DFT results

Formula & Symmetry & Case & Functional & Cell spin magnetic moment [Bohr magnetons] \\
\hline
barium metatantalate (BaTa2O6) & C2/m & W_Ta, 1 in 12 & DFT (PBEsol) & 1 \\